## amorphous Ta2O5 with a surface OH concentration of 4.7 per nm², reaction O-H* + O-AlMe2* → (O)2AlMe* + CH4 (later ligand exchange; following O-H* + AlMe3 → O-AlMe2* + CH4; the grafted Al is bonded to one O and one OH of the surface), 1.27 nm² surface cell
r2SCAN+rVV10 results
remark: one patch of a glass that a learned potential made
d(H–C) at the TS (bond formed): 1.48 Å
d(O–H) at the TS (bond cleaved): 1.21 Å
d(Al–C) at the TS (bond cleaved): 2.11 Å
minimum possible magnitude of the imaginary frequency at the saddle point: 1220 1/cm

## otherwise clean GaAs(001)-β2(2×4), reaction AsH2C(CH3)3(g) + CH3* → AsHC(CH3)3* + CH4(g) (exchange with a surface group; the molecule's H atom bonds to the surface group's C atom, and the rest of the molecule stays on the surface) at a surface Ga atom at the trench's edge, a neighbouring As bears H, 2.55 nm² cell
r2SCAN+rVV10 results
d(H–C) at the TS (bond formed): 1.40 Å
d(As–H) at the TS (bond cleaved): 1.89 Å
d(Ga–C) at the TS (bond cleaved): 2.18 Å
minimum possible magnitude of the imaginary frequency at the saddle point: 1155 1/cm